Calculated properties

Q: What does ωB97M-V/C-PCM//B3LYP-D4 give for the reaction of AlF<sub>2</sub>(H<sub>2</sub>O)–OAl(OH)<sub>2</sub>(H<sub>2</sub>O) (model compound for Al<sub>2</sub>O<sub>3</sub>) with HF and the H<sub>3</sub>O⁺ ion that cleaves the Al–O linkage in water (route starting with metal binding of the new group, in 1 M pre-associated etchant with 3 extra explicit solvent waters) (remark: this method missed its lab check; the metal has fewer neighbors than in many solids, so may react far more easily than its film; the metal may hold too few waters; ωB97M-V's barriers on metals are below measured ones; forms with a further bridge, which can be much lower, were left out)?
A: The log10 of the pseudo-first-order Eyring rate constant per bond in s⁻¹ at 25 °C and 1 mol/L preassociated etchant is 5.1.

Q: What does transition-state theory on RPBE//r2SCAN+rVV10 give for the etch step XeF2(g) → F (on 1 C) + XeF (on 1 C) (XeF2 breaking its Xe-F bond) on bare diamond(100), with symmetric dimers (2×1) (1.01 nm² cell) (remark: not checked against measurements; its electronic state is in doubt; r2SCAN+rVV10's magnetism here may be an artefact)?
A: The decadic logarithm of the barrier-crossing frequency per vacant site in s⁻¹ from the gas at 1 Torr and 25 °C is -0.7, the decadic logarithm of the barrier-crossing frequency per vacant site in s⁻¹ from the gas at 1 Torr and 250 °C is 0.8 and the decadic logarithm of the barrier-crossing frequency per vacant site in s⁻¹ from the gas at 1 Torr and 600 °C is 1.8.